Compound & Symmetry & System & experimental value & Method & Result \\
\hline
InSbO2F4 & P2_1/c & - & - & HSE06 & theoretical E_gap 3.12 eV \\
CaHo2MgSe4 & I4/mmm & face: (0 0 1) & - & r2SCAN & mean surface energy of the equilibrium morphology 0.54 J/m²; flatness of the Wulff polyhedron 1; elongation of the Wulff polyhedron 1.08; Wulff crystal sphericity 0.84; energy of formation of a 5 nm nanocrystal -1.769 eV/atom; A({001})/A_total from the Wulff construction 31 % \\
B13C4N13 & Cc & - & - & r2SCAN+rVV10 & crystallographic density Dx 2.33 g/cm3; ΔE vs. competing phases 36 meV per atom; cohesive energy of the solid 7.02 eV/atom \\
KCu3Ni3Sc(P2O7)4 & P1 & - & - & r2SCAN+U & formation energy per atom -2.21 eV/atom \\
Ca2ThIr2 & I4/mmm & - & - & r2SCAN & B0 49 GPa \\
CaCu11 & I4_1/amd & - & - & r2SCAN & net spin moment 0.00 μB per atom \\
Sn2TaF9 & P213 & - & - & r2SCAN+rVV10 & average volume per atom 17.6 Å^3/atom \\
RuRh2 & P-3m1 & - & - & PBEsol & net spin moment 0.00 μB per atom \\
MgMo6O12 & R-3 & - & - & r2SCAN & net spin moment 0.00 μB per atom \\
FeCuAl2 & Fm-3m & - & - & r2SCAN & net spin moment 0.00 μB per atom \\
Cs2B3C13 & Pmm2 & - & - & r2SCAN & crystallographic density Dx 2.76 g/cm3; ΔE vs. competing phases 31 meV per atom; cohesive energy of the solid 6.73 eV/atom; density of states at the Fermi level 0.17 per eV per atom \\
K2PtS & Cmcm & - & - & HSE06 & formation energy per atom -0.82 eV/atom \\
Ba2ZnSe3 & Pnma & neutral Zn vacancy & - & r2SCAN+rVV10 & vacancy-induced change in total magnetic moment 0.00 Bohr magnetons \\
TlAg8Cu8Al15S32 & P-4 & - & - & r2SCANh & formation energy per atom -0.91 eV/atom \\
Co3PtAl4 & R-3m & - & - & r2SCAN & maximum local magnetic moment 1.17 Bohr magnetons; μ_0M_s 0.00 T; abs(P(EF)) 0.00 %; min(E_non-FM) − EFM -38.1 meV per magnetic atom \\
ordered In0.25Al0.75S & P2/m & - & - & r2SCAN+rVV10 & average volume per atom 23.5 Å^3/atom \\
In2O3 & R-3 & - & In2O3 (cubic, Ia-3): bulk modulus = 178.9 GPa & r2SCAN & B0 166 GPa \\
LaFe3Si2 & P6_3/mmc & - & - & r2SCAN & crystallographic density Dx 6.14 g/cm3; ΔE vs. competing phases -41 meV per atom; cohesive energy of the solid 5.00 eV/atom; density of states at the Fermi level 0.51 per eV per atom \\
Ba4PoS3 & C2/m & - & - & r2SCAN+rVV10 & crystallographic density Dx 4.98 g/cm3; ΔE vs. competing phases 47 meV per atom; cohesive energy of the solid 4.82 eV/atom \\
Y2Zr3Ta2C6 & R-3m & - & - & r2SCAN & crystallographic density Dx 7.94 g/cm3; ΔE vs. competing phases 49 meV per atom; cohesive energy of the solid 7.45 eV/atom; density of states at the Fermi level 0.31 per eV per atom \\
Sc2Ti2O7 & C2/m & - & - & r2SCAN & net spin moment 0.00 μB per atom \\
Lu2V2Si3O12 & I4_1/acd & - & - & r2SCAN+U+rVV10 & crystallographic density Dx 5.78 g/cm3; ΔE vs. competing phases 38 meV per atom \\
Li2SnO3 & P3_112 & - & - & G0W0@r2SCAN (with r2SCAN's spin-orbit coupling added) & theoretical spin-orbit-corrected G0W0 minimum direct gap 5.08 eV; theoretical direct QP gap minus fundamental QP gap (G_0W_0, SOC included) 0.07 eV \\
ilmenite-type CaPbO3 & R-3 & (0001) surface & - & r2SCAN & E_vac − E_VBM 4.69 eV \\